## V_O near the a-HfO$_{2}$/a-In$_{2}$O$_{3}$ interface, 1.3 Å into the amorphous In2O3 from interface 1, total charge +2, reaction: H in the O vacancy + H on a nearby anion → the vacancy + H2
HSE06 results
remark: one path at one site in one model; not checked against measurements
E$_{TS}$ − E$_{FS}$: 0.26 eV

## Ge dangling bond back-bonded to two Ge and one O near the Al$_{2}$O$_{3}$/Ge(001) interface, 0.3 Å into the Ge from interface 2, the lower (001) face of Ge against Al2O3, total charge 0, reaction: Ge• + HF → Ge-F + H
LC-ωPBE results
remark: one path at one site in one model; the released atom ends up bonded, not free; not checked against measurements
E$_{TS}$ − E$_{FS}$: 0.12 eV

## H-terminated Si(111) with one H per top-layer Si atom, etch step (*Si)GeI3 + H(g) → *Si• + GeHI3(g) (H• breaking the last Ge-Si back bond, from the Ge side), surface area of 1.15 nm² per cell
HSE06-D3(BJ)//r²SCAN+rVV10 results
remark: this method missed its lab check on barriers; its electronic state is in doubt; semilocal DFT tends to lower or remove radicals' barriers
E$_{a}$,rev (from the adsorbed products): 1.02 eV
overall energy barrier, desorption included (largest energy rise from any state to any later state): 0.72 eV

## aminated monoclinic HfO2(001), with 3.8 bridging NH2 and 3.8 bridging OH per nm², etch step *Hf + *OH + HBr(g) → *Hf-Br + H2O(g) (HBr turning OH into H2O), 1.06 nm² cell
r²SCAN+rVV10 results
remark: not checked against measurements; a lower path may exist; other bonds change too; the surface is metastable, as it has a lower form
E$_{a}$,rev (from the adsorbed products): 1.27 eV
overall energy barrier, desorption included (largest energy rise from any state to any later state): 2.31 eV